[r²SCAN+rVV10] ZnSn0.375Si0.625As2 (I-42d), random alloy: E_form = -0.2 eV per atom
[r²SCAN+U] fresnoite-type Ba2VSi2O8: E_form = -3.2 eV per atom
[r2SCAN] Cu2ZnGe0.25Sn0.75S4 (#121), substitutionally disordered alloy: E_form = -0.6 eV per atom
[r²SCAN+U] SrMo0.75Co0.25O3 (P4/mmm), random alloy (remark: The cell didn't keep the structure that is given, since the atoms of one kind of site moved 0.19 Å together, so its values are those of a distorted form; One of its two starts of the spins gave no result, and may have been far lower, so its energies are only upper limits): E_form = -2.6 eV per atom
[r2SCAN] Cr3N2 (R-3c): E_form = -0.5 eV per atom
[r2SCAN] Ba0.5Ca0.5MoO4 (I41/a), random alloy: E_form = -2.7 eV per atom
[r2SCAN] Sc0.5Np0.5N (#225), substitutionally disordered alloy: E_form = -1.8 eV per atom
[r²SCAN+rVV10] Ba3SiO (#12): E_form = -1.3 eV per atom
[r2SCAN] CuAl0.9Sc0.1O2 (#194), substitutionally disordered alloy: E_form = -2.3 eV per atom
[r2SCAN] Ti2Al0.25Ga0.75C (P63/mmc), random alloy: E_form = -0.8 eV per atom
[r2SCAN] Ra2B5O9I (#34): E_form = -2.7 eV per atom
[r2SCAN] MgSi0.75Ge0.25P2 (#122), substitutionally disordered alloy: E_form = -0.5 eV per atom